The recoil ejection of SiF from the surface of H-terminated Si(111) (initially one H per surface Si) with 2.6 H atoms per nm² replaced by F (7.678 eV of recoil energy imparted along the outward normal to the entire SiF moiety, attached via 3 Si–Si bonds with its Si lying 1.62 Å beneath the topmost atom, 1.15 nm² simulation cell, 0 K, single run) was studied in r2SCAN molecular dynamics, where its peak restoring force F_max on SiF equals 4.92 eV/Å, its Δz(SiF) at peak force equals 1.12 Å, its polar ejection angle θ of SiF at the moment of escape equals 1 deg, its lateral kinetic energy of SiF as it clears the surface equals 0.00 eV, its ro-vibrational KE of SiF upon detachment from the surface equals 0.04 eV and its slab KE as the SiF fragment clears the surface equals 1.09 eV.